According to SCAN+rVV10, AgCsS3 [C2/c] has a computed E_g (direct) of 1.891 eV.

At the HISS+SOC level, the LuLiTe2 (11-20) surface [R-3m] (t_film = 18.9 Å) shows a computed E_g (direct) of 1.847 eV.